First-principles data

r²SCAN gives MgGa4S7 (Pmn2_1, orthorhombic) a formation energy per atom of -0.89 eV per atom.
r²SCAN gives RbBa2PaO5 (Immm, orthorhombic) a formation energy per atom of -3.14 eV per atom.
r²SCAN predicts that Ca2Cu2Si3 (Cmcm) has a formation energy per atom of -0.43 eV per atom.
r²SCAN predicts that Sr3Ru2Sn7 (Cmmm, orthorhombic) has a formation energy per atom of -0.43 eV per atom.